Calculated properties

crystal & symmetry & method & shortest Mg–X distance (X in the first shell) [Å] & maximum distance from Mg to its first-shell neighbors [Å] \\
\hline
Al$_2$Mg$_3$SiO$_8$ & Cm & r2SCAN meta-GGA & 1.879 & 2.037 \\
Mg4MnCd3S4Te4 & Cm & r2SCAN meta-GGA & 2.439 & 2.777 \\
Cu$_4$MgCaSr$_2$Sb$_4$ & C2/m & r2SCAN meta-GGA & 3.031 & 3.222 \\
Mg3P2 & C2/m & HSE06 hybrid DFT & 2.455 & 3.061 \\